Computed values

cerium-doped In2O3 (Ia-3) with [Ce_In] = 1.9×10²¹ cm⁻³ (6.25% of that sublattice), periodic array of neutral dopants, site beside 6 O, at the undoped r2SCAN lattice, a competing form, moved to the site beside 6 O, site symmetry -3
functional: r2SCAN meta-GGA
remark: not checked against measurements
energy relative to the lowest-energy form with site symmetry 2: 0.03 eV
average first-shell distance around cerium: 2.313 Å
deviation of the cerium position from the ideal site: 0.00 Å
total moment μ_tot per dopant: 0.73 μB